DFT results

Task: estimate the PBEsol result for BaCrSb<sub>2</sub> (space group I4/mmm) (under 6 GPa).
Answer: magnetic moment 0.0 μB/atom

Task: estimate the PBEsol result for CoNiAl<sub>3</sub> (space group R3m) ((0001)-plane biaxial strain: -1%).
Answer: magnetic moment 0.3 μB/atom

Task: estimate the PBE+D3(BJ) result for Ti<sub>2</sub>VS<sub>2</sub>Se<sub>4</sub> (space group P3m1) (-0.75% [1-100] uniaxial strain).
Answer: magnetic moment 0.1 μB/atom

Q: What does optB88-vdW give for Cs<sub>4</sub>V<sub>2</sub>S<sub>5</sub> (space group Cm)?
A: The magnetic moment is 0.4 μB/atom.

Q: What does PBE+D3(BJ) give for VTaSe<sub>4</sub> (space group P-6m2)?
A: The magnetic moment is 0.1 μB/atom.

Task: estimate the RPBE result for MoCo<sub>2</sub>Ni (space group Pmm2).
Answer: magnetic moment 0.6 μB/atom

Task: estimate the r²SCAN result for KBeMnF<sub>6</sub> (space group P2<sub>1</sub>/m).
Answer: magnetic moment 0.0 μB/atom

Q: What does r²SCAN give for HfNbVWO<sub>8</sub> (space group Pmmm)?
A: The magnetic moment is 0.2 μB/atom.